DFT results

crystal  case  method  remark  ¹⁷O quadrupole coupling constant (C_Q) [MHz]
amorphous-phase InGaZnO$_{4}$  O atom (bonded to 1 In and 2 Ga; 3.22 Å from the defect) at an O vacancy (charge 0; the missing O was bonded to 2 In and 1 Ga; nearest metals In at 1.9 Å, In at 1.9 Å, Ga at 3.0 Å, In at 3.1 Å and Ga at 3.5 Å)  LAK on r²SCAN geometries  such values missed their lab check; a learned potential made the glass  5.26